Computed values

crystal; space group; case; theory; atomic volume [A^3/atom]
rhombohedral C4GeSi3Zr2; R3m, rhombohedral; under an applied pressure of 6 GPa; PBEsol; 14